Simulation summary

r2SCAN with HSE06 band edges predicts that Pt at an interstitial site in cubic Dy2O3 (remark: a lower state may be missing) has a zero-phonon line energy E_ZPL for capture of an electron by the defect with charge +2 of 2.77 eV, a lattice relaxation energy for electron capture by the +2 charge state of 1.66 eV and an emission FWHM at 300 K for electron capture in charge state +2 of 0.81 eV.

ωB97X-D3(BJ) gives gaseous NiF(iPr-amd)⁺ (quartet, cation of: (N,N'-diisopropylacetamidinato)fluoronickel) (remark: a ground state's spin is unsure) an interatomic distance d(Ni-F) of 1.727 Å, a center-to-ligand Ni-N separation of 1.993 Å, a min ∠F-Ni-N of 135 °, a widest F–Ni–N angle of 141 ° and a N–Ni–N angle of 65 °.

rev-vdW-DF2 predicts that atomic H coadsorbed with Cp on Ir(211) (Cp preadsorbed at 1.6 per nm²) (1.82 nm² cell) has a shortest H-Ir distance (adsorbate H, surface Ir) of 1.79 Å.

HSE06 gives Ta at an interstitial site in rhombohedral Bi2Se3 (space group R-3m, no. 166) (remark: this charge state isn't settled) a nearest-neighbour Ta–Se distance, charge state +5 of 2.58 Å, a nearest-neighbour Ta–Se distance, charge state +4 of 2.59 Å and a nearest-neighbour Ta–Se distance, charge state +3 of 2.62 Å.